First-principles data

At the r²SCAN+rVV10 level, a shorted metal-ferroelectric-metal structure of Pca2_1 ZrO2(001) with Ti-terminated TiN(111) as top and bottom electrodes (8 cation planes thick, rock-salt TiN strained to fit the film, abrupt single-domain model, polarization counted from cubic fluorite, with 1 O removed for each outermost cation at its top interface, polarized away from the top interface, at the interface that the polarization points toward) (remark: not checked against measurements; the film reconstructed here) shows an interfacial O–Ti contact density (O in the film, Ti in the electrode) of 22.5 per nm², a shortest distance from a film oxygen atom to an electrode titanium atom of 2.01 Å, a mean separation of film O and electrode Ti atoms in contact across the interface of 2.16 Å, an interfacial Zr–Ti contact density (Zr in the film, Ti in the electrode) of 23.8 per nm², a shortest distance from a film zirconium atom to an electrode titanium atom of 2.75 Å and a mean separation of film Zr and electrode Ti atoms in contact across the interface of 3.24 Å.